## adsorbed P atom on the Ru(0001) surface, most favorable site, 1.7 P atoms nm⁻²
rev-vdW-DF2 results
vibrational frequency of P in the fixed host (lowest of three modes): 225 cm⁻¹
vibrational frequency of P in the fixed host (middle of three modes): 228 cm⁻¹
vibrational frequency of P in the fixed host (highest of three modes): 341 cm⁻¹